We ran HSE06 at r²SCAN's lattice on a selenium–phosphorus defect pair (Se_P–P_In) in InP (+1 charge state, C_3v configuration) and found that its mean distance from P to 3 P neighbours (for the defect's P, 64-site cell, one k-point) is 2.265 Å.